Computed values

an intermediate of the gas-phase ligand exchange Ti(N(CH3)2)3Cp + BH3 → TiH(N(CH3)2)2Cp + BH2N(CH3)2, singlet, with both the old and the new bonds by PBE0-D3(BJ)//ωB97X-D3(BJ) (remark: not checked against measurements) -> enthalpy at 298 K relative to the separated reactants -172.3 kJ/mol
iridium in No. 225, Bi substituting for Ir at the (111) coherent twin boundary by DFT (r2SCAN) (remark: not checked against measurements) -> segregation energy (on the site nearest the fault plane, negative if bound) -0.118 eV
NbF<sub>4</sub> + HF abstraction channel of the gas-phase H + NbF<sub>5</sub> reaction by CCSD(T)//ωB97X-D3(BJ) (remark: the same calculation in ωB97M-V missed its lab check on activation energies; its basis overbinds saddles with such heavy atoms, so the barrier is probably too low) -> activation enthalpy at 298 K (from separated reactants, doublet path) 64.8 kJ/mol
STHs (O-O peroxide defect, q = +2) in a-Ga-Zn-O (Ga/Zn = 1/1), on atoms within a few Å of an O site at the top of the valence band, originally bonded to Zn at 1.91 Å, Zn at 1.99 Å, Zn at 2.02 Å, Zn at 2.05 Å, Fermi level at the conduction band minimum, against the perfect film by HISS (remark: a learned potential made the glass; not checked against measurements, and a related check on crystals missed; one site in one model) -> formation energy (charge +2) 5.80 eV
dissociative electron attachment to gas-phase MoOCl yielding Cl⁻ and MoO by ωB97M-V//ωB97X-D3(BJ) (remark: not checked against measurements) -> thermochemical threshold energy at 0 K 1.15 eV
amorphous In-Ga-Zn-O (In:Ga:Zn = 1:3:2), Ga atom (with a share of the trapped electrons; neighbours O at 1.88, 1.90 and 1.98 Å; nearest metal Ga at 2.57 Å; 1.41 Å from the defect) at an O vacancy (charge 0; the missing O was bonded to 3 Ga; nearest metals Ga at 1.4 Å, Ga at 1.7 Å, Ga at 1.9 Å, Zn at 3.5 Å and Zn at 3.5 Å) by r²SCAN ΔSCF (remark: not checked against measurements; a learned potential made the glass) -> core-level Ga 2p binding-energy shift (relative to its element's mean in the defect-free film) -0.10 eV
reaction MoO* → Mo* + O* on Mo/N-terminated β-Mo2N(001) by rev-vdW-DF2 (remark: this method missed its lab check; the saddle has no imaginary mode on a rigid slab) -> activation barrier from the adsorbed reactant 1.17 eV
wurtzite gallium nitride, Ba dopant on a Ga site, direction-averaged, q = -1, n<sub>def</sub> = 1e20 cm⁻³, carrier-phonon scattering not included by PBEsol (partly with r²SCAN force constants) + T-matrix and Boltzmann transport (remark: the same calculation in r2SCAN missed its lab check on dopants that give free carriers; the defect's scattering is probably a little low; from a small supercell, whose images affect the defect strongly) -> lattice thermal conductivity at 300 K (with only the defect's force-constant change) 90.2 W/(m K)
amorphous indium-gallium oxide (3:1 In:Ga), O atom (neighbours In at 2.08 Å (which has 4 O), In at 2.09 Å (4 O), In at 2.18 Å (6 O); 2.89 Å from the defect) at an O vacancy holding one H (charge 0; as H on metal; the missing O was bonded to 2 In and 1 Ga; nearest metals In at 2.0 Å, In at 2.1 Å, In at 3.4 Å, In at 3.5 Å and In at 3.7 Å) by HSE06 on r²SCAN geometries (remark: not checked against measurements; a learned potential made the glass; this form is never the stable one in HSE06) -> isotropic ¹⁷O hyperfine coupling -99.0 MHz, principal ¹⁷O hyperfine value (smallest in size) -73.0 MHz, principal ¹⁷O hyperfine value (middle in size) -74.0 MHz, principal ¹⁷O hyperfine value (largest in size) -152 MHz
wurtzite GaN with Mg on 4.17% of the cation sites and Si on 4.17% of the cation sites, stress-free, one quasi-random Ga44Mg2Si2N48 cell by r²SCAN+rVV10 (remark: not checked against measurements) -> longitudinal sound speed along c at open circuit 8.26 km/s
fragmentation of adsorbed CH<sub>3</sub>NH into CH<sub>3</sub> and NH adspecies on Si-terminated NbSi<sub>2</sub>(10-12) by rev-vdW-DF2 (remark: not checked against measurements; the surface itself rearranges) -> reaction energy (each species adsorbed separately) -0.69 eV
InP in F-43m, ordered alloy with S on 1 of 8 P sites, neutral In8P7S cell of symmetry F-43m, in shear on (111) along [11-2], other stresses relaxed by DFT (PBEsol) -> true shear stress (at 1.4% shear strain) 0.26 GPa, true shear stress (at 3.5% shear strain) 0.61 GPa, true shear stress (at 7% shear strain) 1.08 GPa, true shear stress (at 10.5% shear strain) 1.44 GPa, true shear stress (at 14% shear strain) 1.69 GPa, true shear stress (at 17.5% shear strain) 1.87 GPa